According to HSE06, orthorhombic Ca3V2O8 (space group Cmce) has a highest Γ-point phonon frequency without LO–TO splitting (HSE06) of 907 cm⁻¹, a Raman scattering efficiency of the strongest peak above 50 cm⁻¹ (HSE06) of 117.4 10⁻⁹ per cm and steradian, a total Raman dS/dΩ (HSE06, non-LO modes with ω > 50 cm⁻¹) of 408.1 10⁻⁹ per cm and steradian and a fraction of the total integrated Raman intensity in the strongest peak (HSE06) of 29 %.